DFT results

Within r2SCAN on r2SCAN+rVV10 geometries, a surface O atom (bonded to H and Si, and to B of the adsorbate; 3.2 Å below the adsorbate-free surface's top heavy atom) beside intact adsorbed BF3 on α-cristobalite SiO2(101) with 2.4 OSiMe3 and 2.4 OH per nm² (coverage 0.61 per nm²) (remark: one of several forms of this termination) is found to have a ground-state Bader charge of O of -1.48 e and an O Bader charge (core-hole state, incl. hole charge) of -1.03 e.
Within DFT (r2SCAN), the germanium-vacancy pair (GeZr–VO) in monoclinic zirconium(IV) oxide (defect charge -2, O site with CN = 3, host d(O–Zr) = 2.05–2.16 Å) (remark: the vacancy's electrons may be shared out unevenly) is found to have an average partial charge from Bader analysis of 2 oxygen atoms 3.1 Å away from the defect center of -1.35 e, a net Bader charge of one oxygen atom located 3.2 Å from the centre of the defect of -1.39 e, an average partial charge from Bader analysis of 2 oxygen atoms 3.6 Å away from the defect center of -1.31 e, a net Bader charge of one oxygen atom located 3.8 Å from the centre of the defect of -1.37 e, a net Bader charge of one zirconium atom located 4.0 Å from the centre of the defect of 2.66 e and a net Bader charge of one zirconium atom located 4.3 Å from the centre of the defect of 2.67 e.
Within DFT (r2SCAN), S on O's site next to interstitial H in monoclinic HfO2 (P21/c) (charge -1, on the O site with 3 Hf at 2.04 to 2.14 Å) is found to have a 2-atom average QTAIM charge for the lower-valued of 2 kinds of O site 3.1 Å from the defect centre of -1.35 e, a q_Bader(O) for one atom 3.1 Å from the defect center (higher of 2 distinct values at this distance) of -1.29 e, a net Bader charge of one oxygen atom located 3.2 Å from the centre of the defect of -1.34 e, a net Bader charge of one oxygen atom located 3.6 Å from the centre of the defect of -1.29 e, a net Bader charge of one oxygen atom located 3.7 Å from the centre of the defect of -1.30 e and a net Bader charge of one hafnium atom located 3.7 Å from the centre of the defect of 2.63 e.
A surface O atom (bonded to 3 Al, and to Mg of the adsorbate; 2.6 Å below the adsorbate-free surface's top heavy atom; one of 2 alike) beside intact adsorbed MgCp2 on amorphous Al2O3 with 7.2 OH per nm² (coverage 0.90 per nm²) was studied in r2SCAN on r2SCAN+rVV10 geometries (remark: one small patch, and a learned potential made the glass; the surface is metastable, as it has a lower form; partly dissociated, with a bond stretched by over 18%; a bond of the surface opens), where its ground-state Bader charge of O equals -1.67 e, its O Bader charge (core-hole state, incl. hole charge) equals -0.96 e and its range of initial-state O 1s core-level shifts among like atoms (max − min) equals 0.10 eV.
Within r2SCAN on r2SCAN+rVV10 geometries, a surface O atom (bonded to 2 Ga; 0.4 Å below the surface's top heavy atom) of clean amorphous InGaZnO₄ surface (remark: one small patch, and a learned potential made the glass) is found to have a ground-state Bader charge of O of -1.19 e and an O Bader charge (core-hole state, incl. hole charge) of -0.71 e.
Within DFT (r2SCAN), the nitrogen-vacancy pair (NO–VO) in zinc monoxide (ZnO) (net charge -1 e) is found to have an average partial charge from Bader analysis of 2 oxygen atoms 3.5 Å away from the defect center of -1.27 e, a net Bader charge of one oxygen atom located 3.9 Å from the centre of the defect of -1.27 e, an average partial charge from Bader analysis of 2 oxygen atoms 4.2 Å away from the defect center of -1.27 e and an average partial charge from Bader analysis of 2 oxygen atoms 4.5 Å away from the defect center of -1.27 e.
Within DFT (r2SCAN), the magnesium-hydrogen pair (Mg_{Ga}–Hᵢ) in β-gallium sesquioxide (defect charge 0, Ga site with CN = 6, host d(Ga–O) = 1.94–2.07 Å) is found to have an average partial charge from Bader analysis of 3 oxygen atoms 2.8 Å away from the defect center of -1.32 e, a net Bader charge of one oxygen atom located 3.3 Å from the centre of the defect of -1.31 e, a net Bader charge of one gallium atom located 3.4 Å from the centre of the defect of 1.89 e, a net Bader charge of one oxygen atom located 3.4 Å from the centre of the defect of -1.35 e, a net Bader charge of one oxygen atom located 3.6 Å from the centre of the defect of -1.31 e and a net Bader charge of one gallium atom located 3.8 Å from the centre of the defect of 2.00 e.
Within DFT (r2SCAN), the fluorine-nitrogen pair (FO–NO) in ordered Hf₀.₅Zr₀.₅O₂ (Pc) (polar orthorhombic structure with alternately stacked Hf and Zr (001) planes, net charge 0, occupying the O positions bonded to 2 Zr (2.04–2.16 Å) + 1 Hf (2.13 Å) and to 2 Hf (2.12–2.24 Å) + 2 Zr (2.15–2.26 Å)) is found to have an average partial charge from Bader analysis of 2 oxygen atoms 3.1 Å away from the defect center of -1.33 e, a net Bader charge of one hafnium atom located 3.2 Å from the centre of the defect of 2.62 e, a net Bader charge of one oxygen atom located 3.2 Å from the centre of the defect of -1.33 e, a net Bader charge of one zirconium atom located 3.4 Å from the centre of the defect of 2.68 e, a net Bader charge of one oxygen atom located 3.5 Å from the centre of the defect of -1.32 e and a net Bader charge of one oxygen atom located 3.8 Å from the centre of the defect of -1.34 e.